orthorhombic Hf4Sn2Bi3Sb3 in Fmm2 was studied in r²SCAN, where its mean distance from Bi to its 5 nearest neighbours equals 3.003 Å.